First-principles data

- Er2Ni2In (space group P4/mbm): DFT (r2SCAN) G-modulus 42 GPa, tensile modulus 109 GPa